[r²SCAN with HSE06 band edges] orthorhombic ordered Mg0.25Zn0.75O in #31, fluorine atom occupying an oxygen lattice site (FO), 2a site at x = 0, y = 0.83, z = 0.12, growth conditions giving the lowest defect formation energy: charge-state +1 formation energy (E_F at the VB maximum) = -1.90 eV, charge-state 0 formation energy (E_F at the VB maximum) = 1.25 eV